Task: estimate the PET-OMat-S (machine-learned potential) result for orthorhombic Mg3ZnO4 (Pmm2, orthorhombic) (+3% (001) biaxial strain).
Answer: strain energy Es 10.35 meV/atom and mean in-plane normal stress in the tension-positive convention 4.673 GPa

Task: estimate the r2SCAN result for La2Pt (I4/mcm).
Answer: electron-phonon resistivity at 300 K 76.2 μΩ cm

Q: What does PBEsol give for tetragonal Zr2HfGa5 (I4mm, tetragonal)?
A: The minimum optical phonon frequency ω_min at the Γ point (imaginary modes negative) is 54.13 cm⁻¹.

Task: estimate the LDA result for cubic NaSrAlH6 (F-43m, cubic).
Answer: mean electronic dielectric constant ε∞ 4.124, directionally averaged long-wavelength refractive index 2.031 and refractive index difference ne − no 0.000

Task: estimate the PBEsol result for monoclinic GeSi3 (C2/m, monoclinic).
Answer: minimum optical phonon frequency ω_min at the Γ point (imaginary modes negative) 88.50 cm⁻¹

Q: What does HSE06 give for Y3AuAg2 (P-3m1) (remark: without LO-TO splitting)?
A: The ω_max(Γ) is 147 cm⁻¹.

Task: estimate the PBEsol+DMFT result for trigonal VMoSi4C6 (P3m1, trigonal).
Answer: largest long-lived d-shell local moment in the paramagnetic state 0.269 μ_B, largest instantaneous d-shell magnetic moment 1.748 μ_B and mass enhancement factor 1.188

Q: What does SevenNet-l3i5 (machine-learned potential) give for tetragonal V3Mo (P4/mmm, tetragonal)?
A: The single-crystal elastic constant C44 is 38.19 GPa, the VRH Poisson's ratio is 0.393, the longitudinal wave speed cL in a polycrystal is 5.811 km s⁻¹, the transverse sound velocity vt of the polycrystalline aggregate is 2.437 km s⁻¹ and the ΘD (elastic) is 339.6 K.

Q: What does revTPSS give for tetragonal Ca2YMg3 (P4/mmm, tetragonal)?
A: The N(E) within ~0.2 eV of EF is 1.043 states/eV per atom.

Q: What does rSCAN give for tetragonal Cd3Pd (I4/mmm, tetragonal)?
A: The N(E) within ~0.2 eV of EF is 0.299 states/eV per atom and the average vF is 10.67 10⁵ m/s.

Q: What does HSE06 give for Rb2LiBi (Cmcm) (+1% biaxial strain in the (001) plane)?
A: The atomic volume is 42.2 Å^3/atom.

Task: estimate the PBEsol result for HIrSSe (R3m).
Answer: conduction-band effective mass 0.43 m0